Simulation summary

Crystal & Space group & Theory & Electronic density of states near the Fermi level (within about 0.4 eV) [states/eV per atom] & Maximum zone-centre phonon frequency ω$_{max}$ of the modelled cell [cm-1] \\
\hline
MgAgAl & Imma & GGA-PBEsol & 0.272 & 405.0 \\